Compound, Symmetry, Case, Theory, Remark, Result
rutile-type SiO2, -, "Ga_Si, substituted fraction x = 1/8", r2SCAN, -, lattice constant a 4.230 Å; lattice constant c 2.709 Å; mean distance from the doped site to its 6 nearest neighbours 1.912 Å; change in volume per atom 3.590 %
tetragonal FeCo2, "I4/mmm, No. 139", "(001) face, 10.6 Å thick film", LDA, -, net moment 1.85 μB per atom
half-Heusler TaFeSb, F-43m, "(110) surface, 6.3 Å film", WC, doubtful: it includes the strain energy of another functional's geometry, surface energy 2.42 J/m²
monoclinic BiSb3Te6, "Cm, No. 8", "2D sheet, 1L", SevenNet-0+D3(BJ) (machine-learned potential), -, cleavage energy 0.43 J/m²